{"formula": "alpha-MgCl2", "measured": "formation enthalpy -641.83 kJ/mol (298 K)", "xc": "PET-OMat-S+D3(BJ) (machine-learned potential)", "formation enthalpy [eV per atom]": -2.15}
{"formula": "AgGaSe2O8", "sg": "C2/m", "xc": "DFT (PBEsol)", "formation enthalpy [eV per atom]": -0.85}
{"formula": "Zr3Pt2PdZn3", "sg": "P-62m", "xc": "hybrid DFT (HSE06)", "remark": "doubtful: it includes the strain energy of another functional's geometry", "formation enthalpy [eV per atom]": -0.87}
{"formula": "SrAgBiSe3", "sg": "P21/m", "xc": "PET-MAD-S 1.6 (machine-learned potential)", "formation enthalpy [eV per atom]": -0.98}
{"formula": "Au4Cu2Li2Zn", "sg": "C2/m", "xc": "DFT (r2SCAN)", "formation enthalpy [eV per atom]": -0.28}
{"formula": "ScSiSe3", "sg": "R-3", "xc": "r²SCAN+D3(BJ)", "formation enthalpy [eV per atom]": -1.23}
{"formula": "KCaAs", "sg": "P4/nmm", "xc": "PET-OMAD-S (machine-learned potential)", "formation enthalpy [eV per atom]": -0.85}
{"formula": "AuIn2Sn2Sb", "sg": "R-3m", "xc": "hybrid DFT (HSE06)", "remark": "doubtful: it includes the strain energy of another functional's geometry", "formation enthalpy [eV per atom]": 0.01}
{"formula": "CsKLi2Cd2O4", "sg": "Cm", "xc": "DFT (PBEsol)", "formation enthalpy [eV per atom]": -1.36}
{"formula": "Cd2Nb2O7", "sg": "C2/m", "xc": "WC", "remark": "doubtful: it includes the strain energy of another functional's geometry", "formation enthalpy [eV per atom]": -2.12}
{"formula": "YAuSi", "sg": "Pnma", "xc": "SevenNet-0 (machine-learned potential)", "formation enthalpy [eV per atom]": -0.85}
{"formula": "CaMg5Zn2", "sg": "Immm", "xc": "hybrid DFT (HSE06)", "formation enthalpy [eV per atom]": -0.09}
{"formula": "AgSn2As3", "sg": "Cc", "xc": "DFT (r2SCAN)", "formation enthalpy [eV per atom]": -0.05}
{"formula": "TiCoP", "sg": "Pnma", "xc": "MS1", "remark": "doubtful: it includes the strain energy of another functional's geometry", "formation enthalpy [eV per atom]": -1.11}
{"formula": "CdSr2Ca2O5", "sg": "Cm", "xc": "DFT (PBEsol)", "formation enthalpy [eV per atom]": -2.56}
{"formula": "TiPdZn2", "sg": "F-43m", "xc": "optB88-vdW", "remark": "doubtful: it includes the strain energy of another functional's geometry", "formation enthalpy [eV per atom]": -0.38}
{"formula": "Hf2TeS3", "sg": "P-3m1", "xc": "rVV10", "formation enthalpy [eV per atom]": -1.44}
{"formula": "Cs2MgCrH6", "sg": "P-3m1", "xc": "hybrid DFT (HSE06)", "formation enthalpy [eV per atom]": -0.24}
{"formula": "Sr2TiPd3As4", "sg": "P-4m2", "xc": "PET-OMat-S (machine-learned potential)", "formation enthalpy [eV per atom]": -0.83}
{"formula": "Hg2MgBe2Se3Te2", "sg": "Cm", "xc": "DFT (PBEsol)", "formation enthalpy [eV per atom]": -0.43}
{"formula": "Mg2RhIn", "sg": "Cmcm", "xc": "AM05", "formation enthalpy [eV per atom]": -0.31}
{"formula": "In6Ga2TeSe5S2", "sg": "Cm", "xc": "r²SCAN+D3(BJ)", "remark": "doubtful: it includes the strain energy of another functional's geometry", "formation enthalpy [eV per atom]": -0.63}
{"formula": "SrPO3F", "sg": "P2_1/c", "xc": "DFT-LDA", "remark": "doubtful: it includes the strain energy of another functional's geometry", "formation enthalpy [eV per atom]": -3.20}
{"formula": "In3BiSb2S6", "sg": "Cm", "xc": "rVV10", "formation enthalpy [eV per atom]": -0.43}
{"formula": "MgZrSb", "sg": "I4/mmm", "xc": "MS-B86bl", "remark": "doubtful: it includes the strain energy of another functional's geometry", "formation enthalpy [eV per atom]": -0.53}
{"formula": "Au7Ag6", "sg": "R-3m", "xc": "DFT (r2SCAN)", "formation enthalpy [eV per atom]": 0.00}
{"formula": "As9Se2S4", "sg": "P-1", "xc": "r²SCAN+D3(BJ)", "formation enthalpy [eV per atom]": -0.03}
{"formula": "Ni3AgAl4", "sg": "R3m", "xc": "SevenNet-0 (machine-learned potential)", "formation enthalpy [eV per atom]": 0.04}
{"formula": "Mo2NiPd11Zn2", "sg": "I4/mmm", "xc": "DFT (r2SCAN)", "formation enthalpy [eV per atom]": -0.22}
{"formula": "SrCuBi", "sg": "R3m", "xc": "r²SCAN+SOC", "remark": "doubtful: it includes the strain energy of another functional's geometry", "formation enthalpy [eV per atom]": -0.54}
{"formula": "Cs2KMoCl6", "sg": "Fm-3m", "xc": "optPBE-vdW", "formation enthalpy [eV per atom]": -1.83}
{"formula": "RuNbO4", "sg": "I41md", "xc": "DFT (r2SCAN)", "formation enthalpy [eV per atom]": -2.12}